Calculated properties

| Formula | Case | Method | Remark | Nuclear quadrupole interaction constant C_Q(¹¹⁵In) [MHz] | η (EFG) |
|---|---|---|---|---|---|
| InGaZnO4 in the amorphous state | In atom (neighbours O at 2.08, 2.09, 2.13, 2.20 and 2.27 Å; nearest metal Zn at 3.11 Å; 2.35 Å from the defect) at an O vacancy (charge +2; the missing O was bonded to 3 In and 1 Zn; nearest metals In at 2.2 Å, In at 2.4 Å, Zn at 2.5 Å, In at 2.5 Å and Zn at 3.1 Å) | HSE06 on r2SCAN geometries | such values missed their lab check, which had only other elements; a learned potential made the glass | 205 | 0.13 |